| Formula | Symmetry | System | Method | Direction-independent on-site spring constant k of niobium [eV/Å²] |
|---|---|---|---|---|
| zincblende Ge0.5Si0.5 | F-43m | Nb at the Ge position (NbGe), ordered model, charge -1, 2 unpaired electrons | DFT (r2SCAN) | 14.0 |